Calculated properties

According to LDA, the (101) surface plane of scheelite hafnium germanate (13.2 Å thick layer) has an ionisation energy of 6.51 eV.
According to LDA, the (10-10) surface of MgCd2Se3 (P-3m1) (6.8 Å film) has an ionisation energy of 4.93 eV.
At the r²SCAN+D4 level, the (100) surface plane of orthorhombic bismuth fluoride (13.0 Å thick layer) shows an ionisation energy of 7.58 eV.
At the HSE06 level, the (001) surface plane of tetragonal Cu4MgP2 (P42/mnm) (3.7 Å thick layer) shows an ionisation energy of 4.70 eV.
At the optB86b-vdW level, a freestanding sheet of monoclinic Cl4LiTl (C2/m) (2-layer slab) shows an ionisation energy of 8.17 eV.
According to r2SCAN, the (10-11) surface plane of rhombohedral lutetium(III) oxide (R-3c) (9.2 Å thick layer) has an ionisation energy of 5.23 eV.
According to rVV10, a freestanding sheet of monoclinic Pt4S3Se3Te2 (Cm) (1-layer slab) (remark: doubtful) has an ionisation energy of 5.55 eV.
At the HISS level, a freestanding sheet of mercury(II) iodide shows an ionisation energy of 7.40 eV.
According to LDA, a freestanding sheet of monoclinic ruthenium diselenide (C2/m) (2-layer slab) has an ionisation energy of 4.96 eV.
At the r²SCAN+D3(BJ)-ATM level, the point defect Hg_Ga (site 2 of 6) in a sheet of Ga6SeTe5 (1 out of 18) (remark: doubtful) shows an ionisation energy of 5.19 eV.
At the SCAN level, the (100) surface plane of tetragonal Br2HK (I4/mcm) (14.5 Å thick layer) shows an ionisation energy of 7.01 eV.
At the HISS level, the (100) surface plane of orthorhombic As2Ga3In2Sb3 (Imm2) (8.6 Å thick layer) shows an ionisation energy of 5.12 eV.
At the HSE06+D3 level, a freestanding sheet of monoclinic GaRhSe3 (P21/m) (1-layer slab) shows an ionisation energy of 6.07 eV.
According to LDA, the (100) surface plane of tetragonal SSe2Te2Zn5 (I-4m2) (4.1 Å thick layer) has an ionisation energy of 5.44 eV.
According to HSE06, the (010) surface of Cd4HgSeTe4 (Cm) (4.5 Å film) has an ionisation energy of 5.85 eV.
At the r2SCAN level, the (010) surface plane of monoclinic Al3AsInSb3 (Cm) (8.7 Å thick layer) shows an ionisation energy of 5.17 eV.
At the r²SCAN+rVV10 level, the (001) surface plane of monoclinic CsSe2V (C2/c) (8.0 Å thick layer) shows an ionisation energy of 4.21 eV.
According to r2SCAN, the (010) surface plane of monoclinic Cs2H5N (Cm) (8.8 Å thick layer) has an ionisation energy of 3.35 eV.
At the LDA level, the (100) surface plane of orthorhombic As2In5N2P (Imm2) (3.9 Å thick layer) shows an ionisation energy of 5.46 eV.
According to HSE06, the (100) surface plane of tetragonal cadmium diarsenide (P41212) (8.4 Å thick layer) has an ionisation energy of 4.65 eV.
According to HSE06, a (100) thin film of Pb2S3Sn (slab thickness ca. 8 Å, Miller indices {110} in the underlying cubic lattice, Cd substitution at the outermost Pb positions) has an ionisation energy of 5.35 eV.
At the HSE06 level, a (100) thin film of Br5InNa4 (approximately 14 Å thick, {310} in cubic notation) shows an ionisation energy of 4.42 eV.
According to PBEsol, the (010) surface plane of monoclinic Bi2O2S3Sr2 (C2/m) (5.9 Å thick layer) has an ionisation energy of 3.66 eV.
According to HSE06, the (010) surface plane of monoclinic As4Ba2In2Sr (C2/m) (6.5 Å thick layer) has an ionisation energy of 3.40 eV.